DFT results

Task: estimate the GGA-PBEsol result for CsIF6 (space group R-3).
Answer: median energy of the optical transitions 7.883 eV